Within r²SCAN, BeHg₄SSe₃Te (space group C2, No. 5) is found to have an average distance from Te to its 4 nearest neighbors of 2.736 Å and an average distance from S to its 4 nearest neighbors of 2.494 Å.
Cu₆S₄SeTe₃V₂ (space group Cm, No. 8) was studied in r²SCAN, where its average distance from Te to its 4 nearest neighbors equals 2.561 Å and its average distance from Se to its 4 nearest neighbors equals 2.407 Å.
Be2Zn2Te3S (space group Cm) was studied in PBEsol, where its average distance from Te to its 4 nearest neighbors equals 2.530 Å and its average distance from S to its 4 nearest neighbors equals 2.279 Å.
Within PBEsol, Ag4Hg2Ge2Te3SSe4 (space group P1) is found to have an average distance from Te to its 4 nearest neighbors of 2.717 Å.
Within PBEsol, Cd₆S₃Se₂Te₅Zn₄ (space group Pm, No. 6) is found to have an average distance from Te to its 4 nearest neighbors of 2.711 Å and an average distance from S to its 4 nearest neighbors of 2.471 Å.
Be₂HgSe₂Te₂Zn (space group Cm, No. 8) was studied in r²SCAN, where its average distance from Te to its 4 nearest neighbors equals 2.589 Å and its average distance from Se to its 4 nearest neighbors equals 2.447 Å.
SeTe₃Zn₄ (space group Cm, No. 8) was studied in PBEsol, where its average distance from Te to its 4 nearest neighbors equals 2.614 Å.
Within PBEsol, SSe₂TeZn₄ (space group Pm, No. 6) is found to have an average distance from Te to its 4 nearest neighbors of 2.572 Å and an average distance from Se to its 4 nearest neighbors of 2.445 Å.